Compound	System	Method	Remark	Voronoi spin population of the atom [electrons]
Si	substitutional sulfur dopant next to a substitutional selenium dopant, charge +1, spin 1/2, about C3v symmetry, nucleus: Si with 4 Si at 2.35 to 2.36 Å, 3.86 Å from the atom with the most spin, mean of 3 alike	PBEsol on HSE06 geometries	probably depends on the cell's size; sensitive to the k-mesh	0.006